Simulation summary

crystal & system & theory & remark & result \\
\hline
HfO$_2$/Ge(001) stack & O atom (bonded to 1 Ge at 1.73 Å and 2 Hf at 2.11 to 2.37 Å; 1.1 Å into the amorphous HfO2 from the interface) in a stack & HSE06 ΔSCF & atoms' shifts narrowly missed their lab check; one small model of the interface & core-level shift (CLS) of O 1s from its mean binding energy at interior sites of the amorphous HfO$_2$ 0.13 eV \\
amorphous HfO$_2$/amorphous Al$_2$O$_3$ heterostructure & O atom (bonded to 1 Al at 1.83 Å and 2 Hf at 2.06 to 2.12 Å; 1.6 Å from the defect's centre; 1.3 Å into the amorphous HfO2 from the interface) at an O vacancy (charge +2; 1.7 Å into the amorphous HfO2 from the interface) in a stack & PBEsol ΔSCF on HSE06 geometries & atoms' shifts narrowly missed their lab check; one small model of the interface; includes a wider rearrangement of the stack & O 1s core-level shift relative to the same atom in the defect-free structure 0.31 eV; initial-state term of ΔE$_B$(O 1s) relative to the same atom in the defect-free model 0.34 eV; contribution of final-state screening to the oxygen 1s XPS shift compared with the same atom without the defect -0.03 eV \\
non-crystalline In–Ga–Zn oxide with [In]:[Ga]:[Zn] = 1:2:1 & O atom (neighbours Zn at 1.93 Å (which has 4 O), In at 2.04 Å (5 O), In at 2.20 Å (6 O)), defect-free, melt-quenched sample 1 & LAK ΔSCF on r2SCAN geometries & not checked against measurements; a learned potential made the glass & ΔE$_B$(O 1s) with respect to the pristine-film O average -0.54 eV \\
low-cristobalite SiO$_2$ (101) facet terminated by single silanols at 4.9/nm² & O atom (in a molecule with no bond to the surface; bonded to H and C; donating an H bond to O) of intact adsorbed EtCOOH, θ = 0.61 nm⁻² & HSE06 ΔSCF on r2SCAN+rVV10 geometries & not checked against measurements & core-level O 1s binding-energy shift (relative to O bonded to H and C in gaseous EtCOOH) -0.67 eV \\